Calculated properties

ZnPb4S3Se2 (I4/mmm) / r2SCAN+rVV10+SOC (remark: doubtful: it includes the strain energy of another functional's geometry) / E_f -0.56 eV/atom
Ga3As2Se (P-3m1) / SevenNet-l3i5 (machine-learned potential) / cell volume per atom 19.9 Å^3/atom
SrMg2Ag4 (I4/mmm) / r2SCAN meta-GGA / lattice parameter a 7.234 angstrom / lattice parameter c 5.688 angstrom / mass density 6.335 g/cm³ / mean distance to the closest neighbouring atom 2.859 angstrom / smallest first-neighbour distance of silver 2.796 angstrom / longest Ag–X distance (X = first-shell neighbor) 3.464 angstrom
LaAgIn5 (P4/mmm), -1.5% biaxial strain in the (001) plane / r2SCAN meta-GGA / lattice parameter a 4.801 angstrom / lattice parameter c 7.743 angstrom / mass density 7.638 g/cm³ / mean distance to the closest neighbouring atom 2.998 angstrom / smallest first-neighbour distance of silver 2.865 angstrom / longest Ag–X distance (X = first-shell neighbor) 2.865 angstrom
Fe6GaIn (P4/mmm) / HSE06 hybrid DFT (remark: doubtful: it relaxed to a cell whose proportions differ from the given one's by over 8%) / bulk elastic modulus 119 GPa
ZrGeSi2O8 (P3) / DFT (PBEsol) / E_f -2.64 eV/atom
C14H4S12 (P21), -1.6% strain applied along the [100] axis / r2SCAN+D4 / computed smallest direct gap 1.373 eV
Zr8SiC3 (R-3m) / SevenNet-l3i5 (machine-learned potential) / E_f -0.58 eV/atom
PtNO2F6 (Cmmm), at 6 GPa / HSE06+D3(BJ) / net magnetic moment μ 0.10 μB per atom
TiAuF6 (Fm-3m) / r2SCAN meta-GGA / cell volume per atom 17.3 Å^3/atom
EuCu2Si2 (I4/mmm), pressurized to 4 GPa / rMS-RPBEl / DOS within ~0.2 eV of E_F 1.185 states/eV per atom / spin polarization around the Fermi energy 75.04 % / largest single-site spin moment (m_max) 6.417 Bohr magnetons
Ag2BiAlSe4 (C2/m) / HSE06 hybrid DFT / computed band-gap energy 0.49 eV